{"formula": "Co", "sg": "P6_3/mmc", "case": "densely packed steps that alternate between A and B on the (0001) facet, single-layer height, without reconstruction", "xc": "RPBE on rescaled PBEsol geometries", "remark": "not checked against measurements; not resolved from the numerical error", "prefactor A of the repulsive energy per unit length A/w² between steps a distance w apart [meV Å]": -59}